compound, symmetry, theory, average electron effective mass [m_0]
BaMnO3, P-6m2, r²SCAN+U, 7.00